DFT results

## Mg2Al2Se5 (P-3m1)
r2SCAN+rVV10 results
heat of formation: -1.21 eV per atom

## Fe3Co4Ge (Im-3m)
PBE results
heat of formation: -0.10 eV per atom

## ThIrCl (P-3m1)
r2SCAN+rVV10 results
net magnetization: 0.00 μB/atom

## MnRuRhAs (P4/nmm)
r2SCAN results
V/N: 13.8 Å^3/atom

## chalcopyrite cadmium silicon arsenide, start: HSE06
G0W0 from HSE06 results
minimum direct energy gap E_g from HSE06-based G₀W₀: 1.77 eV
smallest vertical gap relative to the band gap E_g, both from HSE06-based G₀W₀: 0.00 eV
measured: band gap = 1.6 eV

## CeCrOsO6 (P312)
r2SCANh results
V/N: 12.2 Å^3/atom

## BaSr2Cl6 (P-3m1)
DD-r2SCANH with spin-orbit coupling results
DD-r²SCANH E_g(min. direct) − E_g(fundamental): 0.08 eV

## CuAl (R3)
r2SCAN results
D_calc: 5.64 g/cm³
cohesive energy of the solid: 3.92 eV per atom
density of states at the Fermi level: 0.16 per eV per atom
measured: CuAl (η, C2/m): density = 5.31 g/cm³

## Rb2BaAs2 (P63/mmc)
HSE06 results
V/N: 41.5 Å^3/atom

## NaFe2(PO4)2 (Pmma)
r2SCAN+U results
V/N: 11.1 Å^3/atom

## Y5Al3 (P63/mcm)
PBE results
net magnetization: 0.00 μB/atom

## GdHfAl6 (I4mm)
r2SCAN results
B_0: 92 GPa

## ordered Mg0.75Cd0.25S (P-43m)
r2SCAN+rVV10 results
V/N: 23.1 Å^3/atom

## BaAlSn (P-6m2)
r2SCAN+rVV10 results
heat of formation: -0.58 eV per atom

## Ti2GeC MAX phase
r2SCAN results
heat of formation: -0.89 eV per atom

## CaMg2GaN3 (P63mc)
r2SCAN results
D_calc: 3.77 g/cm³
energy relative to competing phases: 25 meV per atom
cohesive energy of the solid: 4.12 eV per atom

## NiPtAl3 (P-3m1)
r2SCAN results
heat of formation: -0.86 eV per atom

## NaReO3 (P-1)
r2SCAN results
modulus of elasticity in shear: 33 GPa
elastic modulus: 88 GPa

## antiperovskite Ca3BiN (Pm-3m)
HSE06 results
calculated minimum direct band gap: 1.05 eV

## Ti2FeCoSb2 (P-4m2)
PBE results
net magnetization: 0.15 μB/atom

## ScRuGe (P-62m)
r2SCAN results
heat of formation: -0.85 eV per atom

## Ag3ReO5 (P-3)
r2SCAN results
V/N: 15.7 Å^3/atom

## FeAlF6 (Imma)
r2SCAN+U results
calculated minimum direct band gap: 4.17 eV

## lithium aluminum selenide (I-42d)
HSEsol results
V/N: 22.8 Å^3/atom